{"compound": "Tl4YNp3S8", "space_group": "R-3m", "method": "r²SCAN+rVV10 shifted to the HSE06 gap", "calculated energy difference ΔE (absorption onset minus band gap) [eV]": 0.00, "threshold energy for direct absorption of 10 per micrometer [eV]": 2.06, "direct optical absorption coefficient α at λ = 589 nm [per μm]": 15, "photovoltaic efficiency limit of a 0.5 μm film from direct optical transitions [%]": 29.2}
{"compound": "RbLiTlBi", "space_group": "R3m, rhombohedral", "method": "r²SCAN+rVV10 shifted to the HSE06 gap", "calculated energy difference ΔE (absorption onset minus band gap) [eV]": 0.68, "threshold energy for direct absorption of 10 per micrometer [eV]": 1.25, "direct optical absorption coefficient α at λ = 589 nm [per μm]": 36, "photovoltaic efficiency limit of a 0.5 μm film from direct optical transitions [%]": 7.7}
{"compound": "LiTlPo", "space_group": "P4/nmm, tetragonal", "method": "r²SCAN shifted to the HSE06 gap + SOC", "calculated energy difference ΔE (absorption onset minus band gap) [eV]": 0.40, "threshold energy for direct absorption of 10 per micrometer [eV]": 1.38, "direct optical absorption coefficient α at λ = 589 nm [per μm]": 49, "photovoltaic efficiency limit of a 0.5 μm film from direct optical transitions [%]": 17.8}
{"compound": "Ca2ZnBiSb", "space_group": "Pmmn, orthorhombic", "method": "r²SCAN+rVV10 shifted to the HSE06 gap", "calculated energy difference ΔE (absorption onset minus band gap) [eV]": 0.54, "threshold energy for direct absorption of 10 per micrometer [eV]": 1.81, "direct optical absorption coefficient α at λ = 589 nm [per μm]": 27, "photovoltaic efficiency limit of a 0.5 μm film from direct optical transitions [%]": 3.1}
{"compound": "NaCuPS4", "space_group": "I4/mcm, tetragonal", "method": "r²SCAN shifted to the HSE06 gap", "calculated energy difference ΔE (absorption onset minus band gap) [eV]": 0.11, "threshold energy for direct absorption of 10 per micrometer [eV]": 1.83, "direct optical absorption coefficient α at λ = 589 nm [per μm]": 55, "photovoltaic efficiency limit of a 0.5 μm film from direct optical transitions [%]": 19.5}
{"compound": "Cs5TcO4F2", "space_group": "Amm2, orthorhombic", "method": "r²SCAN+rVV10 shifted to the HSE06 gap", "calculated energy difference ΔE (absorption onset minus band gap) [eV]": 0.44, "threshold energy for direct absorption of 10 per micrometer [eV]": 5.92, "direct optical absorption coefficient α at λ = 589 nm [per μm]": 0.00, "photovoltaic efficiency limit of a 0.5 μm film from direct optical transitions [%]": 6.4}
{"compound": "BaBiAlS4", "space_group": "P21/m, monoclinic", "method": "r²SCAN shifted to the HSE06 gap + SOC", "calculated energy difference ΔE (absorption onset minus band gap) [eV]": 0.06, "threshold energy for direct absorption of 10 per micrometer [eV]": 2.60, "direct optical absorption coefficient α at λ = 589 nm [per μm]": 0.00, "photovoltaic efficiency limit of a 0.5 μm film from direct optical transitions [%]": 13.4}
{"compound": "Li4TcH5", "space_group": "I4/m, tetragonal", "method": "r²SCAN shifted to the HSE06 gap", "calculated energy difference ΔE (absorption onset minus band gap) [eV]": 0.35, "threshold energy for direct absorption of 10 per micrometer [eV]": 2.94, "direct optical absorption coefficient α at λ = 589 nm [per μm]": 0.00, "photovoltaic efficiency limit of a 0.5 μm film from direct optical transitions [%]": 12.1}
{"compound": "Rb2FeTe2", "space_group": "Ibam, orthorhombic", "method": "r²SCAN+rVV10 shifted to the HSE06 gap", "calculated energy difference ΔE (absorption onset minus band gap) [eV]": 0.02, "threshold energy for direct absorption of 10 per micrometer [eV]": 2.29, "direct optical absorption coefficient α at λ = 589 nm [per μm]": 0.00, "photovoltaic efficiency limit of a 0.5 μm film from direct optical transitions [%]": 15.2}
{"compound": "AgSiTeO6", "space_group": "C2/c, monoclinic", "method": "r²SCAN shifted to the HSE06 gap", "calculated energy difference ΔE (absorption onset minus band gap) [eV]": 0.10, "threshold energy for direct absorption of 10 per micrometer [eV]": 2.28, "direct optical absorption coefficient α at λ = 589 nm [per μm]": 0.00, "photovoltaic efficiency limit of a 0.5 μm film from direct optical transitions [%]": 17.4}
{"compound": "C16H13BF2O3", "space_group": "P-1, triclinic", "method": "r²SCAN+rVV10 shifted to the HSE06 gap", "calculated energy difference ΔE (absorption onset minus band gap) [eV]": 0.12, "threshold energy for direct absorption of 10 per micrometer [eV]": 2.86, "direct optical absorption coefficient α at λ = 589 nm [per μm]": 0.00, "photovoltaic efficiency limit of a 0.5 μm film from direct optical transitions [%]": 9.6}
{"compound": "fluoroperoxyl (O2F)", "space_group": "Cm, monoclinic", "method": "r²SCAN+rVV10 shifted to the HSE06 gap", "calculated energy difference ΔE (absorption onset minus band gap) [eV]": 0.60, "threshold energy for direct absorption of 10 per micrometer [eV]": 4.78, "direct optical absorption coefficient α at λ = 589 nm [per μm]": 0.00, "photovoltaic efficiency limit of a 0.5 μm film from direct optical transitions [%]": 0.0}
{"compound": "Li3IrF7", "space_group": "Cm, monoclinic", "method": "r²SCAN shifted to the HSE06 gap", "calculated energy difference ΔE (absorption onset minus band gap) [eV]": 0.04, "threshold energy for direct absorption of 10 per micrometer [eV]": 2.31, "direct optical absorption coefficient α at λ = 589 nm [per μm]": 0.00, "photovoltaic efficiency limit of a 0.5 μm film from direct optical transitions [%]": 6.6}
{"compound": "Cs2Ag2PuSe4", "space_group": "C2/m, monoclinic", "method": "r²SCAN+rVV10 shifted to the HSE06 gap", "calculated energy difference ΔE (absorption onset minus band gap) [eV]": 0.42, "threshold energy for direct absorption of 10 per micrometer [eV]": 1.23, "direct optical absorption coefficient α at λ = 589 nm [per μm]": 5.4, "photovoltaic efficiency limit of a 0.5 μm film from direct optical transitions [%]": 17.9}
{"compound": "CaY2S4", "space_group": "Cmcm, orthorhombic", "method": "r²SCAN shifted to the HSE06 gap", "calculated energy difference ΔE (absorption onset minus band gap) [eV]": 0.71, "threshold energy for direct absorption of 10 per micrometer [eV]": 3.57, "direct optical absorption coefficient α at λ = 589 nm [per μm]": 0.00, "photovoltaic efficiency limit of a 0.5 μm film from direct optical transitions [%]": 4.6}
{"compound": "Cs2UI5Cl", "space_group": "I4mm, tetragonal", "method": "r²SCAN+U shifted to the HSE06 gap", "calculated energy difference ΔE (absorption onset minus band gap) [eV]": 0.10, "threshold energy for direct absorption of 10 per micrometer [eV]": 4.17, "direct optical absorption coefficient α at λ = 589 nm [per μm]": 0.00, "photovoltaic efficiency limit of a 0.5 μm film from direct optical transitions [%]": 7.0}